First-principles data

DFT (PBE) run on orthorhombic LiInOTe (space group Pmm2), +1.6% biaxial strain in the (001) plane finished: average DOS within approximately ±0.2 eV of the Fermi level = 0.222 states/eV per atom, ⟨v_F⟩ = 4.238 10⁵ m/s
PET-OMAD-S (machine-learned potential) run on Zr3Sn3N8 (space group R3) (remark: without LO-TO splitting) finished: highest-frequency Γ mode without LO–TO splitting = 747 cm⁻¹